{"compound": "c-BN", "system": "boron-site cobalt, 12.5% Co-doped", "method": "PBEsol+DMFT", "highest long-lived on-site d-electron moment in the paramagnetic (PM) phase [μ_B]": 1.467, "largest instantaneous d-shell magnetic moment [μ_B]": 1.983}
{"compound": "La2 O1 Se2(110)", "space_group": "Cmc21, no. 36", "system": "16.1 Å slab", "method": "LDA", "remark": "doubtful: it includes the strain energy of another functional's geometry", "surface energy σ [J/m^2]": 1.04}
{"compound": "Fe4 Pt5", "space_group": "I4/mmm, no. 139", "method": "PBEsol", "remark": "without LO-TO splitting", "maximum zone-center phonon frequency (no LO-TO splitting) [cm⁻¹]": 232}
{"compound": "Au1 Sn3 Ta12", "space_group": "Fm-3, no. 202", "method": "optB88-vdW", "remark": "doubtful: it includes the strain energy of another functional's geometry", "E_form [eV per atom]": 0.06}
{"compound": "As1 Te1 U1(100)", "space_group": "P4/nmm, no. 129", "system": "10.2 Å slab", "method": "PBEsol+SOC", "surface energy σ [J/m^2]": 1.10}
{"compound": "cubic Laves phase NbCr2", "method": "r2SCAN+SOC", "DOS within ~0.4 eV of E_F [states/eV per atom]": 1.020}
{"compound": "Na2MgSnSe4", "space_group": "I-4", "system": "(100) surface, 6.9 Å film", "method": "LDA", "ionization potential [eV]": 5.85}
{"compound": "H6 Ir1 Li1 Rb2", "space_group": "P-3m1, no. 164", "method": "r2SCAN", "CBM effective mass [m_e]": 1.09}
{"compound": "monoclinic CaC2-III", "system": "carbon-site boron (5-fold site), 1 in every 16 substituted", "method": "PBE0-1/3", "calculated largest eigenvalue gap in the neighborhood of the Fermi level [eV]": 3.031, "calculated energy gap between occupied and unoccupied states [eV]": 3.031, "net magnetic moment of the simulation cell (spin only) [μ_B]": 1, "maximum site-projected spin moment [μ_B]": 0.187}
{"compound": "CaLa2Se4", "space_group": "P2/m", "system": "neutral Ca vacancy, 28-atom cell, from the pure elements", "method": "PBEsol", "defect formation energy [eV]": 6.01}
{"compound": "Cd4S3Te", "space_group": "Cm", "method": "PBEsol", "remark": "without LO-TO splitting", "maximum zone-center phonon frequency (no LO-TO splitting) [cm⁻¹]": 278}
{"compound": "In1 Rh4 Se8(001)", "space_group": "F-43m, no. 216", "system": "10.5 Å slab", "method": "MACE-MPA-0 (machine-learned potential)", "surface energy σ [J/m^2]": 0.38}
{"compound": "ordered Cd0.5Hg0.5Se0.5Te0.5", "space_group": "P2, no. 3", "system": "mercury-site aluminum (next to 2 Se and 2 Te), 1 in every 6 substituted", "method": "r2SCAN", "lattice parameter along the a axis [Å]": 7.270, "lattice parameter b [Å]": 4.456, "unit-cell edge length c [Å]": 10.42, "average nearest-neighbor distance at the 4-coordinate dopant site [Å]": 2.525, "ΔV/V (per-atom volumes) [%]": -1.738}
{"compound": "Nb1 S6 Se2 W3", "space_group": "P-6m2, no. 187", "method": "vdW-DF3-opt1", "DOS within ~0.4 eV of E_F [states/eV per atom]": 0.232}
{"compound": "Mo5Cr3N8", "space_group": "Pmm2", "system": "neutral B interstitial, 32-atom cell", "method": "r2SCAN", "DOS within ~0.4 eV of E_F [states/eV per atom]": 0.382, "spin polarisation near the Fermi level [%]": 31.15, "net magnetic moment of the simulation cell (spin only) [μ_B]": 9.664, "maximum site-projected spin moment [μ_B]": 2.461}
{"compound": "Cl5 Co1 Tl3", "space_group": "I4/mcm, no. 140", "method": "HSE06", "calculated largest eigenvalue gap in the neighborhood of the Fermi level [eV]": 3.764, "calculated energy gap between occupied and unoccupied states [eV]": 3.764, "maximum site-projected spin moment [μ_B]": 2.643}
{"compound": "Nb4InSiC2", "space_group": "P-6m2", "system": "neutral Nb vacancy (site 2 of 2), 32-atom cell", "method": "HSE06", "DOS within ~0.4 eV of E_F [states/eV per atom]": 0.372}
{"compound": "AlSiTe", "space_group": "R-3m", "system": "sheet, 2 layers", "method": "EV93", "ionization potential [eV]": 4.38}
{"compound": "Mo2 Nb2 Ta1 W6", "space_group": "Cm, no. 8", "method": "PBEsol", "DOS within ~0.4 eV of E_F [states/eV per atom]": 0.448, "energy relative to the composition-weighted average of TaNb2W8 and TaNb2Mo8 in their C2/m forms [meV/atom]": -2.859}
{"compound": "Zn7S4Se3", "space_group": "Cm", "system": "Cd substituting for Zn (site 4 of 7), 1 in 14", "method": "LDA", "calculated largest eigenvalue gap in the neighborhood of the Fermi level [eV]": 1.228, "calculated energy gap between occupied and unoccupied states [eV]": 1.228}
{"compound": "trilayer nickelate La4Ni3O8", "system": "nickel-site lead (site 2 of 2), 1 in every 6 substituted", "method": "HSE06", "net magnetic moment of the simulation cell (spin only) [μ_B]": 4, "maximum site-projected spin moment [μ_B]": 0.908}
{"compound": "Co1 I3", "space_group": "C2/m, no. 12", "system": "iodine-site tellurium (site 1 of 2), 1 in every 24 substituted", "method": "r2SCAN+rVV10", "net magnetic moment of the simulation cell (spin only) [μ_B]": 1, "maximum site-projected spin moment [μ_B]": 0.345}
{"compound": "ordered CoNi3Si0.5Ge1.5", "space_group": "Pm, no. 6", "system": "neutral silicon-on-cobalt antisite defect (next to 3 Ge, 8 Ni and 2 Si), calculated in a cell of 24 atoms", "method": "r2SCAN", "DOS within ~0.4 eV of E_F [states/eV per atom]": 0.455}
{"compound": "Au1 C2 K1(110)", "space_group": "P4/mmm, no. 123", "system": "12.0 Å slab", "method": "BEEF-vdW", "surface energy σ [J/m^2]": 0.20}